Computed values

interstitial N in a W(110)/m-HfO₂(010)/W(110) stack (1.3 Å from the outermost electrode layer at interface 1, areal density 9.4×10¹³ cm⁻²) was studied in LAK (remark: one site in one model; only its sign was checked against measurements), where its ΔΦ_B,n (> 0 when the effective work function increases) equals 0.12 eV.

Within a mean-field microkinetic model on r²SCAN+rVV10//rev-vdW-DF2 (worse than guessing on published processes), the RhH(PF₃)₄/purge/AlH₃(N(CH₃)₃)/purge sequence for thermal RhAl ALD on Al/Rh-terminated RhAl(110) (doses: 10 Pa for 2 s then 100 Pa for 10 s, with 5 s purges) (remark: this model missed its lab check; growth from the precursor alone may be false; saturation is unsure, as dense layers rebuild the surface; no growth of RhAl, with solid AlF3 favoured; that may be false, as this functional puts deposition too far uphill; not yet steady) is found to have a net Al gain per ALD cycle at a substrate temperature of 100 °C of 0.031 atoms/nm² and a net Rh gain per ALD cycle at a substrate temperature of 100 °C of 0.056 atoms/nm².

Within r²SCAN+rVV10, bis(ethylcyclopentadienyl)ruthenium adsorbed on a full inhibitor layer of pyridine (bound by pyridine → pyridine*; 2.5 per nm²) on clean (0001) facet of Ru (1.57 nm² periodic slab model) is found to have a min. d(H···H) between adsorbate and inhibitor of 2.03 Å, a height of the precursor Ru atom above the topmost heavy atom of the undisturbed layer of 3.8 Å and a Bader net charge of the adsorbate of 0.00 e.

dissociative electron capture by gaseous SnCl₃(OSiH₃) to form the SnCl₃⁻ anion and neutral SiH₃O was studied in r²SCAN-D4//ωB97X-D3(BJ) (remark: not checked against measurements), where its 0 K thermochemical threshold energy equals -0.44 eV.

bulk Ge (Fd-3m) containing Sb_Ge defects at a site fraction of 1.56% (6.8×10²⁰ cm⁻³) (periodic charge-neutral doping, pristine r2SCAN lattice constants, SOC not included, using the L-valley conduction band edge) was studied in HSE06 on r²SCAN geometries (remark: not checked against measurements), where its ΔE_VBM (doped minus undoped, host cores aligned) equals -0.056 eV, its spectral weight P_Km(k) of the valence band edge state equals 100 %, its Sb-projected weight of the valence-band edge equals 2.3 %, its host-core-aligned shift of the conduction band minimum (CBM) with doping equals -0.077 eV, its retained spectral weight at the conduction band minimum (CBM) equals 99 % and its CBM weight on Sb equals 1.8 %.

H2 adsorbed on a full inhibitor layer of acetylacetone (enol) (bound by Hacac → C5H7O2* + ½ H2; 2.7 per nm²) on bare W(110) (1.48 nm² cell) was studied in r²SCAN+rVV10 (remark: this method missed its lab check on layers' densities and losses), where its molecular adsorption energy, E(surface + molecule) − E(surface) − E(molecule) equals -0.05 eV.

Within r²SCAN+rVV10, a Cl atom (bonded to Mo, and to Hf of the surface; Cl-Mo 2.77 Å, Cl-surface Hf 2.56 Å) of intact adsorbed MoOCl4 on hydroxylated monoclinic HfO2(-111), with 2.3 terminal OH and 2.3 bridging OH per nm² (coverage 0.76 per nm²) (remark: partly dissociated, with a bond stretched by over 18%; a bond of the surface opens) is found to have a vertical distance above the highest heavy atom of the adsorbate-free surface of 1.0 Å.

An In atom (bonded to 6 O; 3.26 Å from the defect) at interstitial H (charge -1; as H on metal; nearest metals In at 1.8 Å, In at 2.0 Å, In at 2.8 Å, In at 3.2 Å and In at 3.3 Å) in am-In₂O₃ was studied in LAK on r²SCAN geometries (remark: such values missed their lab check, which had only other elements; a learned potential made the glass; usually not the lowest form at this charge), where its ¹¹⁵In NQCC (C_Q) equals 200 MHz.

Within harmonic transition-state theory on rev-vdW-DF2, Al(CH₃)ClI* → AlClI* + CH₃* on Al-terminated Al₃Ta(110) (remark: this method missed its lab check on barriers; the saddle has no imaginary mode on a rigid slab) is found to have a 200 °C forward rate constant, log10(k/s⁻¹) of 4.8, a 300 °C forward rate constant, log10(k/s⁻¹) of 6.1, a 400 °C forward rate constant, log10(k/s⁻¹) of 7.1, a log10 of the reverse rate constant in s⁻¹ at 300 °C, per site at unit coverages of 10.3 and a reactive sticking coefficient at 300 °C (log10) of 0.0.

the gas-phase electron-impact dissociative ionization FeBr(CO)₃ + e⁻ → CO⁺ + FeBr(CO)₂ + 2e⁻ was studied in r²SCAN-D4//ωB97X-D3(BJ) (remark: not checked against measurements; a ground state's spin is unsure), where its 0 K thermochemical threshold energy equals 15.17 eV.

SrCu2Ga (space group R-3m) was studied in r²SCAN + Boltzmann transport (remark: this method missed its lab check), where its EMFP at 295 K, ∥ a (ρλ product / phonon-limited resistivity) equals 9.05 nm, its phonon-limited electron mean free path at 295 K along the c axis, calculated as ρλ divided by the phonon-limited resistivity equals 4.98 nm, its λ_e along a (current-weighted, T = 295 K) equals 9.68 nm and its current-weighted electron mean free path along the c axis at 295 K equals 7.11 nm.

Within rev-vdW-DF2 on r²SCAN+rVV10 geometries, lone indium atom on a free-standing one-layer 1T-HfSe₂ membrane with two Se vacancies, one in each face and as near each other as possible (remark: the same calculation in r2SCAN+rVV10 missed its lab check; the empty opening is metastable) is found to have a binding energy at the most stable site, relative to the free atom (positive = bound) of 2.27 eV and a ΔE_min (ref. adatom on pristine sheet) of -0.07 eV.

Within transition-state theory on r²SCAN+rVV10, the reaction La-O + H2O → La-OH + H-O of one molecule with one La-O bond in amorphous LaAlO3 (at one 2.5 Å bond picked as typical, with the attacked La bonded to 8 O, and the leaving O to 1 Al and 3 La at angles of 92°, 98° and 104° to the bond) (remark: not checked against measurements; a learned potential made the glass; other bonds change too; the search is unsure in glasses with a metal; rough, as the saddle's unstable mode wasn't resolved; the attacked bond doesn't fully break; a higher saddle may lie on the way; no tunnelling or back reaction) is found to have a lg r at 400 °C (reaction frequency r per bond in s⁻¹, gas uptake equilibrated at 1 bar) of 1.7 and a lg r at 900 °C (reaction frequency r per bond in s⁻¹, gas uptake equilibrated at 1 bar) of 2.9.

Within r2SCAN, the bound O–vacancy pair, with the vacancy on the Si site, in orthorhombic rhodium silicide (space group Pnma, orthorhombic) (O adjacent to 2 Si and 1 Rh) (remark: rough, from a coarse k-mesh) is found to have a relaxation volume of 0.5 Å3.

Within RPBE ΔSCF on r²SCAN+rVV10 geometries, a C atom (bonded to 3 H and N; one of 4 alike) of intact adsorbed SiMe2(NMe2)2 on clean C54 TiSi₂(001) surface (at a coverage of 0.64/nm²) (remark: its lab check passed, but had no case like this; the thin slab distorts; the surface is metastable, as it has a lower form) is found to have a C 1s binding energy (referenced to the Fermi level, calibrated to one measured line) of 286.22 eV.

Within r²SCAN+rVV10 + spin-orbit coupling, vanadium on W's site beside C on S's site in free-standing monolayer 2H-WS2 (remark: such values missed their lab check) is found to have a (1-/2-) CTL above the VBM of 2.20 eV, a (1-/2-) CTL below the CBM of -0.49 eV and a (-1/-2) transition level referenced to vacuum of -3.53 eV.

perovskite-type CaTiO₃ incorporating 1 Al on the Ti sublattice and 1 H in the interstices per 8 formula units (lowest-energy configuration found, zero stress, space group P1, pseudocubic axes with a ≤ b ≤ c) was studied in PBEsol on r²SCAN+rVV10 geometries (remark: not checked against measurements), where its average Born effective charge of Al along the a axis equals 3.95 e, its site-averaged b-axis Born effective charge of aluminum equals 3.98 e, its ⟨Z*_cc⟩ of Al equals 3.49 e, its average Born effective charge of O along the a axis equals -2.92 e, its site-averaged b-axis Born effective charge of oxygen equals -2.92 e and its ⟨Z*_cc⟩ of O equals -2.89 e.

Within r2SCAN, Cl segregant at the N-terminated Cu(111)/TiN(111) coincidence interface (Cu-site substitutional solute 0.8 Å off the interface plane, 1 solute per 0.66 nm², 4:3 surface-cell ratio, 30° in-plane rotation, TiN under -2.4% and -2.4% strain) (remark: not checked against measurements; an idealized interface, with no sites tried inside the TiN) is found to have an impurity segregation energy with respect to the substitutional position in bulk Cu (negative = attractive) of -0.45 eV.

Within r²SCAN+rVV10, Cr single atom on pristine GaSe monolayer, free-standing (at the first-order saddle point of the penetration path) is found to have a d_⊥ from the sheet mid-plane of 1.41 Å, a Bader charge of Cr of 0.77 e, an atomic moment of chromium by Hirshfeld analysis of 3.55 μ_B, a N↑ − N↓ of 4 μ_B, a minimum Cr–Ga distance of 2.31 Å and a minimum Cr–Se distance of 2.51 Å.

Within HSE06//r²SCAN+rVV10, the reaction HCl(g) → HCl(surface, split or whole) on HCl-dosed β-Si₃N₄(0001) with 6.0 nm⁻² NH₂ and 6.0 nm⁻² NH, at HCl coverage 5.3 nm⁻² (in-plane supercell area: 1.50 nm2) (remark: not checked against measurements) is found to have a mean energy change of the reaction on going from zero to this coverage of -0.90 eV and an average reaction energy from 4.0 per nm² to this coverage of -1.01 eV.

the gas-phase reaction ZnCl(NHtBu) → ZnCl(NH2) + Me2C=CH2 was studied in PBE0-D3(BJ), where its magnitude of the imaginary vibrational frequency at the first-order saddle point equals 1124 1/cm, its d(C-H) of the breaking bond in the transition state equals 1.705 Å, its d(N-C) of the breaking bond in the transition state equals 1.601 Å and its d(N-H) of the forming bond in the transition state equals 1.136 Å.

The etch step (*Ge)(*Si)(*SiH)SiF + HF(g) → (*Ge)(*SiH)SiF2 + *SiH (HF breaking the Si-Si back bond; Ge in place of one of the site's Si neighbours) on dimer-reconstructed Si(100)-(2×1) surface with each dimer atom capped by one H (in-plane supercell area: 1.18 nm2) was studied in HSE06-D3(BJ)//r²SCAN+rVV10 (remark: r2SCAN+rVV10 missed its lab check on barriers), where its activation energy from the adsorbed state equals 1.71 eV, its energy of the transition state relative to the isolated reactants equals 1.39 eV and its activation barrier in the reverse direction equals 2.06 eV.

CH₃O_ads → CH₃_ads + O_ads on silicon-terminated Mo₃Si(110) was studied in harmonic transition-state theory on optB88-vdW//rev-vdW-DF2 (remark: the same calculation in rev-vdW-DF2 missed its lab check on barriers), where its 200 °C forward rate constant, log10(k/s⁻¹) equals -2.7, its 300 °C forward rate constant, log10(k/s⁻¹) equals 0.1, its 400 °C forward rate constant, log10(k/s⁻¹) equals 2.1 and its log10 of the reverse rate constant in s⁻¹ at 300 °C, per site at unit coverages equals -6.6.

Within ωB97M-V//ωB97X-D3(BJ), the gas-phase dissociation Ru(EtCp)Et(CO)2⁻ → RuEt(CO)2 + EtCp⁻ (remark: not checked against measurements) is found to have a reaction energy for dissociation at 0 K of 2.19 eV.

The reaction [C5H7O2]* + Ru(C6H6)(chd) → [C5H7O2]Ru(C6H6)* + chd (Ru(C6H6)(chd) = (benzene)(1,3-cyclohexadiene)ruthenium) at a full inhibitor layer of acetylacetone (enol) (bound by Hacac → C5H7O2* + ½ H2; 3.4 per nm²) on bare TiN(100) (1.78 nm² cell) was studied in optB88-vdW//r²SCAN+rVV10 (remark: not checked against measurements; from a constrained structure, not a true saddle; its electronic state is in doubt), where its activation barrier from the adsorbed state equals 5.40 eV.

an isolated Ru atom adsorbed on Cu(111) covered by two pseudomorphic Co overlayers was studied in transition-state theory on r²SCAN+rVV10 with PBEsol's prefactor (remark: not checked against measurements; the added element's arrangement is assumed; only a scale, as the barrier is under 3 kT), where its single-path hopping rate in the most favourable direction at 25 °C equals 3.6e+11 s⁻¹, its single-path hopping rate in the most favourable direction at 100 °C equals 5.2e+11 s⁻¹, its single-path hopping rate in the most favourable direction at 250 °C equals 8e+11 s⁻¹ and its single-path hopping rate in the most favourable direction at 400 °C equals 1e+12 s⁻¹.

Within HSE06, an O atom (bonded to 4 Hf at 2.16 to 2.44 Å; 5.3 Å into the amorphous HfO2 from the SiO2/HfO2 interface nearest the channel's lower face) in a stack of HfO₂/SiO₂ (La-doped) on Si(001) (remark: one small model of the interface) is found to have an O IAO charge (ground state) of -0.85 e.

Within transition-state theory on r²SCAN+rVV10, MoOCl4 adsorbed on a full inhibitor layer of aniline (bound by aniline + OH* → C6H6N* + H2O; 4.5 per nm²), less one molecule per cell, on a-Al₂O₃ slab with 7.2 surface OH per nm² (1.11 nm² periodic slab model) (remark: not checked against measurements; one patch of a glass that a learned potential made; the slab has a lower form; with estimated vibrations) is found to have an Arrhenius activation energy for molecular desorption (400 °C) of 1.20 eV, a base-10 logarithm of the Arrhenius A factor for non-dissociative desorption in s⁻¹ at 400 °C of 17.5, a base-10 logarithm of the rate constant for desorption of the intact molecule in s⁻¹ at 250 °C of 5.9, a base-10 logarithm of the rate constant for desorption of the intact molecule in s⁻¹ at 400 °C of 8.5 and a base-10 logarithm of the rate constant for desorption of the intact molecule in s⁻¹ at 550 °C of 10.2.

Within PBEsol ΔSCF on r²SCAN+rVV10 geometries, a Mo atom (bonded to 6 C, and to Ni of the surface) of intact adsorbed Mo(CO)6 on clean NiSi(010) (Pnma setting, b the shortest axis) (at a coverage of 0.89/nm²) (remark: its lab check passed, but had no case like this; the thin slab distorts; the surface is metastable, as it has a lower form; its calibration, in a metal, may not carry over; at best metastable, as a reacted form is lower; a bond of the surface opens; less sure for a transition metal in a compound) is found to have a Mo 3d5/2 binding energy (referenced to the Fermi level, calibrated to one measured line) of 228.07 eV.

the gas-phase reaction SnMe(NH2)3 → Sn(NH2)3 + Me was studied in a collision-limit estimate on ωB97M-V//PBE0-D3(BJ) (remark: not checked against measurements), where its log10 of the upper-bound first-order rate constant (s⁻¹) in the high-pressure limit at 200 °C equals -12.5, its log10 of the upper-bound first-order rate constant (s⁻¹) in the high-pressure limit at 300 °C equals -7.2 and its log10 of the upper-bound first-order rate constant (s⁻¹) in the high-pressure limit at 400 °C equals -3.5.

Within r²SCAN ΔSCF on r²SCAN+rVV10 geometries, an F atom (bonded to Al; accepting an H bond from O; one of 2 alike) of intact adsorbed AlF3 on α-cristobalite SiO2(101) with 4.9 single silanols per nm² (coverage 0.61 per nm²) (remark: not checked against measurements) is found to have a F 1s XPS chemical shift referenced to the F atom bonded to Al in the free AlF₃ molecule of -1.62 eV, an initial-state contribution to the F 1s core-level shift relative to F bonded to Al in gas-phase AlF₃ of -0.64 eV and a core-hole screening part of the F 1s CLS relative to F bonded to Al in an isolated AlF₃ molecule of -0.98 eV.

Within r²SCAN with HSE06 band edges, phosphorus at an interstitial site in YAG garnet (remark: a lower state may be missing; the guest may have taken a host atom's site; the host's gap may be too narrow) is found to have a (1-/3-) CTL above the VBM of 5.54 eV and a (1-/3-) CTL below the CBM of 0.71 eV.